Zn2BVAs4 (I-4), Si substituting for B, 1 in 4; PBEsol; calculated HOMO-LUMO energy gap ΔE_HL 0.000 eV
B20 CoGe (P213), neutral Ge vacancy, 32-atom cell; PBEsol (remark: doubtful: the moment doesn't fit the electron count, so bands are partly filled on this k-mesh); calculated HOMO-LUMO energy gap ΔE_HL 0.000 eV